crystal, space group, method, remark, electron effective mass m* [m_e]
Sr2Bi2O2Te3, C2/m, r2SCAN, doubtful, 0.34